Calculated properties

DFT (r2SCAN) run on Cu2ZnGeSe4 [Pmn21, #31] finished: energy at which optical absorption first reaches 10 per micrometre = 1.623 eV, R(589 nm) = 29.71 %, refractive index at 589 nm = 3.149, imaginary part of the refractive index at 589 nm = 0.841, refractive index at 193 nm = 2.233, imaginary part of the refractive index at 193 nm = 1.927
DFT (r2SCAN) run on LaMn2SiN [Cmcm, #63] finished: energy at which optical absorption first reaches 10 per micrometre = 0.862 eV, R(589 nm) = 47.02 %, refractive index at 589 nm = 3.390, imaginary part of the refractive index at 589 nm = 2.514, refractive index at 193 nm = 1.887, imaginary part of the refractive index at 193 nm = 1.775
DFT (PBEsol) run on ScY6GaN8 [P3m1, #156], constrained to the ScIn6GaN8 lattice finished: energy at which optical absorption first reaches 10 per micrometre = 3.137 eV, R(589 nm) = 24.61 %, refractive index at 589 nm = 2.969, imaginary part of the refractive index at 589 nm = 0.037, refractive index at 193 nm = 2.125, imaginary part of the refractive index at 193 nm = 1.940
DFT (PBEsol) run on pyrite-type GeN2 [Pa-3, #205] finished: energy at which optical absorption first reaches 10 per micrometre = 3.458 eV, R(589 nm) = 23.38 %, refractive index at 589 nm = 2.872, imaginary part of the refractive index at 589 nm = 0.000, refractive index at 193 nm = 2.380, imaginary part of the refractive index at 193 nm = 1.742